Calculated properties

Within r²SCAN, Mg4IrRhGe2 (P-6m2) is found to have an electron-phonon resistivity at 300 K of 12.1 μΩ·cm.
Ru2CuAl3 (Cmmm, No. 65) was studied in SOGGA, where its DOS near E_F (about ±0.2 eV) equals 0.317 states/eV per atom.
Within SevenNet-l3i5 (machine-learned potential), Hf2CO (I4_1/amd, No. 141) (remark: without LO-TO splitting) is found to have a top zone-centre optical mode of 619 cm^-1.
Within r²SCAN, La3RuBi (R3m, No. 160) is found to have an atomic volume of 32.5 Å³/atom.
VMo6 (R-3m, No. 166) was studied in r2SCAN+D3(BJ), where its atomic volume equals 15.1 Å³/atom.
BaMoAsO6 (P312) was studied in PBEsol+DMFT, where its largest long-lived d-shell local moment in the paramagnetic state equals 0.774 Bohr magnetons and its maximum equal-time d-shell moment equals 1.633 Bohr magnetons.
Within MACE-MPA-0 (machine-learned potential), Ru5Cu (P-6m2, No. 187) is found to have a C44 of 115.8 GPa, a Poisson's ratio ν_H in the Hill approximation of 0.276, a polycrystalline longitudinal sound velocity of 6.422 km s⁻¹, a transverse acoustic velocity v_T in polycrystalline form of 3.574 km s⁻¹ and a Debye temperature from elastic wave velocities of 495.3 K.
Within r2SCAN+D3(BJ), Y4VP2Se (P2/m, No. 10) (remark: doubtful: it includes the strain energy of another functional's geometry) is found to have a ΔE_f of -1.21 eV per atom.